Formula & Space group & Case & Method & Result \\
\hline
Sr2SiCN4 & C2/m & Sb substituting for Si, 1 in 4 & PBEsol+D3 & net spin magnetic moment per cell 1 Bohr magnetons; maximum spin magnetic moment on a single atom 0.237 Bohr magnetons \\
Mg3Y3Pt2Cu & P31m & neutral Mg-on-Y antisite, 27-atom cell, from the pure elements & DFT (r2SCAN) & defect formation energy 0.99 eV \\